{"compound": "Pb5S4Te (1 0 0)", "space_group": "Immm", "system": "8.5 Å film", "method": "DFT-r2SCAN", "calculated E_gap [eV]": 0.89}